Q: What does r2SCAN+rVV10 give for YZnPO (No. 166) (applied [1-100]–[11-20] shear of +4.5%)?
A: The energy relative to the unstrained cell is 6.597 meV/atom and the shear stress is 2.883 GPa.